Calculated properties

crystal & system & functional & remark & initial-state In 1s binding-energy shift (relative to its element's mean in the defect-free film) [eV] & initial-state In 1s binding-energy shift (relative to the same atom without the defect) [eV] \\
\hline
amorphous In2O3 & In atom (neighbours O at 2.12, 2.13, 2.17, 2.19, 2.20 and 2.36 Å; nearest metal In at 3.22 Å; 3.09 Å from the defect) at interstitial H (charge +1; as a hydroxyl; nearest metals In at 2.5 Å, In at 2.6 Å, In at 2.9 Å, In at 3.1 Å and In at 3.3 Å) & DFT-r2SCAN & not checked against measurements; a learned potential made the glass; the structure isn't a minimum in HSE06; without the cell's charged background, about 0.2 eV higher per unit of positive charge; with the core hole its sign may differ & 0.34 & 0.61 \\